Calculated properties

Task: estimate the LAK on r²SCAN geometries result for an In atom (bonded to 5 O; 2.24 Å from the defect) at an O vacancy (charge +2; the missing O was bonded to 1 In and 2 Zn; nearest metals In at 2.2 Å, Zn at 2.4 Å, Zn at 2.5 Å, Ga at 2.7 Å and Ga at 2.8 Å) in InGaZnO4 (amorphous) (remark: such values missed their lab check, which had only other elements; a learned potential made the glass; the sign means little, as η is near 1).
Answer: ¹¹⁵In nuclear quadrupole coupling constant (C_Q) 205 MHz